| crystal | space group | method | volume [Å³ per atom] |
|---|---|---|---|
| Bi1 La1 O4 Zn1 | No. 19 | r2SCAN+rVV10 | 15 |